DFT results

formula, space group, theory, Sc 3d projected DOS at the Fermi level (states/eV per Sc atom), Pt 5d projected DOS at the Fermi level (states/eV per Pt atom), Cu 3d projected DOS at the Fermi level (states/eV per Cu atom)
CuPt3Sc4, "Pm, No. 6", DFT-r2SCAN, 0.72, 0.11, 0.064